P-6m2 WC(10-10) on P42/mnm SnO2(110) by r2SCAN+rVV10 => shortest distance across 2.12 Å, interface dipole -1.01 eV
I41/amd Mo2N(001) on I4/mmm SrO2(001) by r2SCAN+rVV10 => shortest distance across 1.73 Å, interface dipole -1.62 eV
P4$_2$/mnm IrO$_2$(100)/Fd$\bar{3}$m C(110) by r2SCAN+rVV10 => shortest distance across 1.36 Å
Fd$\bar{3}$m ZnAl$_2$O$_4$(100)/Fd$\bar{3}$m ZnGa$_2$O$_4$(100), coincidence cell 2 by r2SCAN+rVV10 => shortest distance across 1.89 Å
Pm$\bar{3}$m LaSn$_3$(100)/Fm$\bar{3}$m NaF(100) by r2SCAN+rVV10 => shortest distance across 2.69 Å, interface dipole 1.90 eV
P6$_3$/mmc Ti$_2$AlC(0001)/P$\bar{3}$m1 MgO$_2$H$_2$(0001) by r2SCAN+rVV10 => shortest distance across 1.84 Å, interface dipole 2.68 eV
C2/m Nb$_2$Se(100)/Pmc2$_1$ AlGaN$_2$(010) [wurtzite (10-10)] by r2SCAN+rVV10 => shortest distance across 2.16 Å, interface dipole -0.603 eV
Ccce AuSn4(001) on Fm-3m CeO2(111) by r2SCAN+rVV10 => shortest distance across 2.09 Å, interface dipole -0.0973 eV
Pm$\bar{3}$m ZrRh$_3$(111)/P6$_3$mc AlN(11$\bar{2}$0) by r2SCAN+rVV10 => shortest distance across 2.13 Å, interface dipole 0.269 eV
Pm$\bar{3}$n V$_3$Si(100)/Fm$\bar{3}$m SrO(100) by r2SCAN+rVV10 => shortest distance across 1.89 Å, interface dipole 2.45 eV
Fddd TiSi2(010) on R-3c TeO3(0001) by r2SCAN+rVV10 => shortest distance across 1.61 Å, interface dipole -3.20 eV
Pm-3m LuMg(111) on P63/mmc BaAgP(0001) by r2SCAN+rVV10 => shortest distance across 2.68 Å, interface dipole 2.46 eV
Pm-3m PrB6(111) on P-3m1 Pd3P2S8(0001) by r2SCAN+rVV10 => shortest distance across 2.90 Å, interface dipole -0.914 eV
Fm-3m TaN(100) on Pnma GdGaO3(001) by r2SCAN+rVV10 => shortest distance across 2.06 Å, interface dipole -0.218 eV
P6/mmm MgB$_2$(10$\bar{1}$1)/Fm$\bar{3}$m MgO(100) by r2SCAN+rVV10 => shortest distance across 1.70 Å, interface dipole 1.91 eV
P6$_3$/mmc Dy(0001)/P4$_2$/mnm MgF$_2$(100) by r2SCAN+rVV10 => shortest distance across 2.23 Å, interface dipole -0.531 eV